Simulation summary

| crystal | system | method | remark | theoretical slab band gap before the recoil [eV] |
|---|---|---|---|---|
| Si(110):H (1 H per top Si) after H → F exchange at 4.8 sites/nm² | recoil ejection of F from the surface, momentum imparted along the outward normal to F lying 0.01 Å below the uppermost atom and held to the surface by 1 F-Si bond, 1.25 nm² surface cell at 0 K | r²SCAN | on a coarse k-mesh that may miss the band edges | 2.05 |
| initially bare β-Si3N4(10-10), then modified (added HF: 0.8 per nm²) | recoil ejection of NH from the surface, kick along the outward normal to the group NH as a whole, which has 2 N-Si bonds to the surface and whose N lies 2.06 Å below the highest atom, 1.32 nm² cell at 0 K | r²SCAN | on a coarse k-mesh that may miss the band edges | 2.11 |